Computed values

With r2SCAN+rVV10, we obtain for RbHgRhCl6 in P312 a conduction-band effective mass parallel to the ab plane of 8.5 m_0 and a conduction-band effective mass along c of 5.7 m_0.
Calculations on Cs2LuP2S7 in C2 with r2SCAN+rVV10 yield an electron effective mass along b of 0.46 m_0, an electron effective mass in a direction tilted 3 degrees from the c axis of 3.0 m_0 and a me* at 3° from the (100) plane normal of 3.2 m_0.
With r2SCAN+U, we obtain for CaFe4(PO4)4 in P-1 a conduction-band effective mass at 6° from the a axis of 18 m_0.
Calculations on CsRb2Mn3Cl9 in R-3m with r2SCAN+U+rVV10 yield a conduction-band effective mass parallel to the ab plane of 4.2 m_0.
With r²SCAN, we obtain for LaBiCu2O2Se2 in P4mm a conduction-band effective mass parallel to the ab plane of 0.16 m_0 and a conduction-band effective mass along c of 0.69 m_0.
With r2SCAN+rVV10, we obtain for C12H6O3 in C2/c a conduction-band effective mass along c of 3.2 m_0, an electron effective mass along b of 3.3 m_0 and an effective electron mass along a* of 18 m_0.
With r2SCAN+U, we obtain for K8Co3O8 in C2/m an electron effective mass along b of 16 m_0.
Calculations on PbBOF3 in P21/c with r2SCAN+rVV10 yield an effective mass mn* for electrons 16° away from [101] of 0.75 m_0, an effective mass mn* for electrons 15° away from [10−1] of 0.87 m_0 and an electron effective mass along b of 1.4 m_0.